{"compound": "Pb3SiGe4", "space_group": "Amm2", "method": "DFT-r2SCAN", "formation energy [eV/atom]": 0.26}